- WMo₃Se₈ (space group #187), Sb-on-W substitution, 1-in-4 replacement: r2SCAN+D3(BJ)-ATM ΔE_sub 4.9 eV
- Co₂NiAl₄ (space group #160), (11-20) facet, 6.8 Å thick film: PBEsol magnetic moment 0.2 Bohr magnetons per atom
- Fr4RbBr5 (space group Immm), (100) surface, 10.2 Å film: HSEsol computed min. direct gap 4.560 eV
- BaSr₄Nb₄O₁₅ (space group #156): PBEsol volume per atom 13 Å^3/atom